single lithium adatom on an unsupported perfect monolayer of h-BN, where the atom settles on the sheet / r2SCAN+rVV10 / Bader charge of Li 0.18 e / Li magnetic moment (Hirshfeld) 0.75 μB / total magnetic moment 1 μB / shortest Li–N distance d_min 2.41 Å
cadmium(II) telluride (CdTe) in F4̄3m, Li interstitial at the (111) CTB, rotation twin, q = +1 / r²SCAN / net atomic charge of Li from Bader analysis, lowest-energy site in the fault 0.90 e / shortest interatomic distance from Li at its lowest-energy position in the fault 2.879 Å / net atomic charge of Li from Bader analysis, far from the fault 0.89 e / shortest interatomic distance to Li at a site far from the fault 2.83 Å
amorphous In₂O₃ with one added Li atom, charge +1 e, most stable site in each amorphous cell, cell-averaged / r²SCAN (remark: a learned potential made the glass) / Bader charge of Li 0.88 e / total magnetic moment 0 μB
gallium(III) nitride (GaN) in P6₃mc, lithium interstitial at the I1 intrinsic stacking fault on the (0001) plane, in the q = +1 charge state / r²SCAN / net atomic charge of Li from Bader analysis, lowest-energy site in the fault 0.84 e / shortest interatomic distance from Li at its lowest-energy position in the fault 1.908 Å / net atomic charge of Li from Bader analysis, far from the fault 0.85 e / shortest interatomic distance to Li at a site far from the fault 1.943 Å
an extra Li atom in porous organosilicate glass (SiCOH) with two methyl groups to three Si, charge +1, mean over cells' lowest sites / r²SCAN (remark: the glass is a bond-switching model) / Bader charge of Li 0.92 e / total magnetic moment 0 μB
amorphous Ta₂N with one added Li atom, optimized from starting points in the largest free-volume pockets, avg. over sites / r²SCAN (remark: a learned potential made the glass) / QB(Li), relaxed site 0.83 e / VB(Li), relaxed site 2.7 Å^3 / Li magmom, relaxed site 0.0 μB / dNN of Li at its relaxed site 1.91 Å
Li single atom on a free-standing 1H-WSe₂ monolayer with a single O-for-Se substitution in the top Se layer, relaxed adsorption configuration, approached from below / r2SCAN+rVV10 / Bader charge of Li 0.90 e / shortest Li–Se distance d_min 2.47 Å
TaTiN₂ in I4₁/amd, Liᵢ migration, alloy with an ordered atomic arrangement / r²SCAN / net atomic charge of Li from Bader analysis, lowest-energy state 0.79 e / Li magnetic moment in the lowest-energy configuration 0.0 μB / relaxation volume in the lowest-energy state 9.9 Å^3 / minimum Li-N distance in the ground state 1.79 Å / minimum Li-Ti distance in the ground state 2.14 Å / minimum Li-Ta distance in the ground state 2.24 Å
an extra Li atom in amorphous Nb2O5, charge +1, mean over cells / r²SCAN (remark: a learned potential made the glass) / Bader charge of Li in the initial state of the migration 0.92 e / initial-state total magnetic moment for migration 0 μB / nearest-neighbor distance of Li in the initial state of migration 1.96 Å / network deformation energy of the glass in the initial configuration of the diffusion hop 0.45 eV
amorphous Si₃N₄ with one added Li atom, charge +1 e, most stable site in each amorphous cell, cell-averaged / r²SCAN (remark: a learned potential made the glass; the guest binds to a flaw of the glass in some cells) / Bader charge of Li 0.89 e / total magnetic moment 0 μB
Li single atom on a free-standing 1H-MoSe₂ monolayer with a single O-for-Se substitution in the top Se layer, relaxed adsorption configuration, approached from below / r2SCAN+rVV10 / Bader charge of Li 0.90 e / Li magnetic moment (Hirshfeld) 0.00 μB / total magnetic moment 1 μB / shortest Li–Se distance d_min 2.48 Å
amorphous SnO₂ with one added Li atom, charge state +1, averaged over cells / r²SCAN (remark: a learned potential made the glass) / Bader net charge qB of Li at the top of the migration barrier 0.88 e / total magnetization at the diffusion saddle point 0 μB / nearest-neighbor distance of Li at the transition state of migration 1.73 Å / E_strain(TS) of the amorphous host, migration 1.02 eV
aluminium nitride (AlN) in P6₃mc, Li interstitial at the (101̄0) IDB* inversion domain boundary, in the q = +1 charge state / r²SCAN / net atomic charge of Li from Bader analysis, lowest-energy site in the fault 0.85 e / shortest interatomic distance from Li at its lowest-energy position in the fault 2.031 Å / net atomic charge of Li from Bader analysis, far from the fault 0.84 e / shortest interatomic distance to Li at a site far from the fault 1.923 Å
amorphous MgSiO₃ with one added Li atom, charge state +1, averaged over cells / r²SCAN (remark: a learned potential made the glass) / Bader net charge qB of Li at the top of the migration barrier 0.92 e / total magnetization at the diffusion saddle point 0 μB / nearest-neighbor distance of Li at the transition state of migration 1.85 Å / E_strain(TS) of the amorphous host, migration 0.70 eV
zinc telluride (ZnTe) in F4̄3m, Li interstitial at the (111) CTB, rotation twin, q = +1 / r²SCAN / net atomic charge of Li from Bader analysis, lowest-energy site in the fault 0.90 e / shortest interatomic distance from Li at its lowest-energy position in the fault 2.855 Å / net atomic charge of Li from Bader analysis, far from the fault 0.89 e / shortest interatomic distance to Li at a site far from the fault 2.78 Å
single Li atom on free-standing monolayer 1H-WS₂ with a single W vacancy, where the atom settles on the sheet / r2SCAN+rVV10 / Bader charge of Li 0.89 e / Li magnetic moment (Hirshfeld) 0.00 μB / total magnetic moment 1 μB / shortest Li–S distance d_min 2.27 Å
isolated Li atom on substrate-free 1T-TiS₂ single layer with a cross-layer S vacancy pair on nearest-neighbour top and bottom sites, where the atom settles on the sheet / r2SCAN+rVV10 / Bader charge of Li 0.91 e / shortest Li–S distance d_min 2.36 Å